Calculated properties

carbon substituting for sulfur in a free-standing black-phosphorus-like puckered SnS monolayer was studied in rev-vdW-DF2 (remark: its spin or shape changed in this method; such values missed their lab check), where its (+1/0) level relative to the valence band maximum equals 0.03 eV, its (+1/0) level's depth below the conduction band minimum equals 1.48 eV and its ε(+1/0) − E_vac equals -4.77 eV.